DFT results

compound	space group	functional	conduction-band density of states effective mass [m_0]	minimum directional electron effective mass [m_0]	electron effective mass in the heaviest direction [m_0]	energy of the next band above the CBM at the same k-point, relative to the CBM [eV]	DOS effective mass md* for holes [m_0]	smallest principal effective mass of holes [m_0]
GaSi3P	Pmn21, no. 31	DFT-r2SCAN	1.06	0.31	0.40	0.03	0.72	0.24